First-principles data

α-cristobalite SiO2(101) with OSiMe3 and OH coverages of 2.4 and 2.4 nm⁻², C atom (in C5H10O2; bonded to 3 H and C; one of 3 alike) of reacted tBuCOOH (turned into C6H13O2 (with CH3 from the slab, on Si)), adsorption density 0.61 nm⁻² / HSE06 ΔSCF on r2SCAN+rVV10 geometries (remark: its lab check passed, but had no case like this; one of several forms of this termination; other products may be lower) / C 1s BE (vs. E_vac of the adsorbate-free surface, one-point calibration to experiment): 289.86 eV